Simulation summary

compound & symmetry & case & experiment & functional & remark & specific surface energy [J m⁻²] \\
\hline
orthorhombic Cu2GeS3 (010) & Fdd2 & 16.7 Å slab & - & PBEsol & - & 0.48 \\
triclinic Pt4Cu5Al (100) & P-1 & 8.4 Å slab & - & MACE-MPA-0 (machine-learned potential) & - & 1.59 \\
MgCd2HgTe4 & R3m & (11-20) surface, 9.2 Å film & - & HSE06 & - & 0.23 \\
hexagonal HfCu2 (11-20) & P6/mmm & 6.3 Å slab & - & r²SCAN & - & 2.16 \\
Y5CuTe4 & I4/m & (110) surface, 20.1 Å film & - & LDA & doubtful: it includes the strain energy of another functional's geometry & 0.74 \\
Cs2IrClBr5 & I4mm & (100) surface, 11.0 Å film & - & HSE06 & doubtful: it includes the strain energy of another functional's geometry & 0.08 \\
tetragonal Ag8Ge (100) & I4/mmm & 12.9 Å slab & - & LDA & doubtful: it includes the strain energy of another functional's geometry & 1.28 \\
monoclinic Zr3CoBi (100) & P21/m & 13.5 Å slab & - & MS-B86bl & doubtful: it includes the strain energy of another functional's geometry & 1.09 \\
rhombohedral MgCu2Zn4 (10-11) & R-3m & 10.8 Å slab & - & BEEF-vdW & doubtful: it includes the strain energy of another functional's geometry & 0.78 \\
tetragonal WMo2O6 (100) & P42/mnm & 9.8 Å slab & - & HSE03 & doubtful: it includes the strain energy of another functional's geometry & 1.28 \\
orthorhombic Y2Al (001) & Pnma & 4.7 Å slab & - & r²SCAN & doubtful: it includes the strain energy of another functional's geometry & 1.27 \\
tetragonal Fe2Co2Ni (100) & I4mm & 3.7 Å slab & - & CHGNet 0.3.0 (machine-learned potential) & - & 1.80 \\
Al4PAs3 & P3m1 & (11-20) surface, 9.9 Å film & - & r²SCAN & - & 0.80 \\
tetragonal RuIr2Cu2Al4 (100) & I-4m2 & 6.1 Å slab & - & HSE12s & doubtful: it includes the strain energy of another functional's geometry & 0.44 \\
YIrGa & Pnma & (001) surface, 11.5 Å film & - & SCAN+rVV10 & doubtful: it includes the strain energy of another functional's geometry & 1.83 \\
tetragonal Fe4Al3Si (110) & P4/mmm & 4.0 Å slab & - & PBEsol & - & 2.19 \\
rhombohedral HgGe2S2 (11-20) & R-3m & 3.6 Å slab & - & SCAN+rVV10 & doubtful: it includes the strain energy of another functional's geometry & 0.43 \\
orthorhombic CsRbAuP (010) & Ama2 & 11.4 Å slab & - & r2SCAN+D4 & - & 0.54 \\
rhombohedral Sr4In2Ga (10-11) & R-3m & 14.3 Å slab & - & BEEF-vdW & doubtful: it includes the strain energy of another functional's geometry & 0.60 \\
tetragonal BaAg3In (100) & I4mm & 7.5 Å slab & - & MACE-MPA-0 (machine-learned potential) & - & 0.53 \\
trigonal SrMg2P2O8 (10-11) & P-3 & 11.8 Å slab & - & HSE12s & doubtful: it includes the strain energy of another functional's geometry & 0.52 \\
hcp Ni (11-20) & P63/mmc & 7.3 Å slab & Ni (Fm-3m): mean surface energy 1.94 J/m² (at melting point, in vacuum, zero creep) & MACE-MPA-0 (machine-learned potential) & - & 3.12 \\
Ti3Co & Imm2 & (100) surface, 7.1 Å film & - & HSE06 & doubtful: it includes the strain energy of another functional's geometry & 2.27 \\
monoclinic Cu2CdSiSe3Te (010) & Cm & 8.2 Å slab & - & r²SCAN & - & 0.46 \\